Calculated properties

crystal; system; method; remark; result
the reaction Al(Me-amd)* → Al* + Me-amd* on Al-terminated θ-CuAl2(001) precovered with 10.9 Al per nm²; 1.46 nm² cell, Me-amd: N,N'-dimethylacetamidinate; harmonic transition-state theory on rev-vdW-DF2; "this method missed its lab check on clean surfaces' barriers; the surface itself rearranges; the saddle has no imaginary mode on a rigid slab"; "lg(k_fwd/s⁻¹) at 200 °C 7.0; lg(k_fwd/s⁻¹) at 300 °C 8.1; lg(k_fwd/s⁻¹) at 400 °C 8.8"
reaction Ru(C2H5)Cp(CO)2* → Ru(C2H4)Cp(CO)2* + H* on Ru(0001); -; harmonic transition-state theory on optB88-vdW//rev-vdW-DF2; the same calculation in rev-vdW-DF2 missed its lab check on barriers; "lg(k_fwd/s⁻¹) at 200 °C 6.4; lg(k_fwd/s⁻¹) at 300 °C 7.6; lg(k_fwd/s⁻¹) at 400 °C 8.4; log10 kb (s⁻¹ per site, unit coverages) at 300 °C -6.2; log10 of the reactive uptake coefficient per gas-surface collision at T = 300 °C 0.0"
C–C scission C2(a) → 2 C(a) on the Ir(211) slab; -; harmonic transition-state theory on RPBE//rev-vdW-DF2; -; "lg(k_fwd/s⁻¹) at 200 °C -2.0; lg(k_fwd/s⁻¹) at 300 °C 0.6; lg(k_fwd/s⁻¹) at 400 °C 2.5; log10 kb (s⁻¹ per site, unit coverages) at 300 °C 0.8"
Si2* dissociation into 2 Si* on the Al/Sc-terminated Al3Sc(111) surface; -; harmonic transition-state theory on rev-vdW-DF2; "this method missed its lab check on barriers; the saddle has no imaginary mode on a rigid slab; the barrier may be too low, as DFT didn't follow the whole path"; "lg(k_fwd/s⁻¹) at 200 °C 11.3; lg(k_fwd/s⁻¹) at 300 °C 11.6; lg(k_fwd/s⁻¹) at 400 °C 11.8; log10 kb (s⁻¹ per site, unit coverages) at 300 °C 6.4"